Calculated properties

SrCa2Sn2O7 (No. 36) | HSE06 hybrid DFT | theoretical energy band gap 4.25 eV
Al16Ti7OsO40 (Pmm2) | HSE06 hybrid DFT (remark: the magnetic order is undecided) | total magnetic moment per atom 0.03 μ_B/atom
InGa3N4(110) surface (No. 31) | r2SCAN meta-GGA | E_surf 1.78 J m-2
Tl15Sr16AuBr32Cl16 (P1) | r2SCAN+rVV10 | shear modulus 9 GPa | modulus of elasticity in tension 24 GPa
HfNbSi (I4/mmm) | r2SCAN meta-GGA | bulk modulus 161 GPa
Ba3AlO5 (No. 140) | r2SCAN meta-GGA | mass density 5.66 g/cc | formation energy with respect to competing phases 55 meV per atom | atomization energy per atom 5.50 eV per atom | density of states at the Fermi energy 0.51 per eV per atom
AlSi2S (No. 166) | HSE06 hybrid DFT | ΔH_f -0.49 eV per atom
Ba3O(O2)2 (No. 107) | r2SCAN meta-GGA | mass density 5.58 g/cc | formation energy with respect to competing phases 20 meV per atom | atomization energy per atom 4.77 eV per atom
silicon monoselenide (No. 14) | HSE06+D3 | volume 23.3 A^3/atom
trigonal strontium digermanide(10-11) surface | r2SCAN meta-GGA | work function φ 3.39 eV
ScNi4Si (No. 187) | r2SCAN meta-GGA | ΔH_f -0.48 eV per atom
In3SbSe3 (Pnma), (100) surface | r2SCAN+rVV10 | E_surf 0.64 J m-2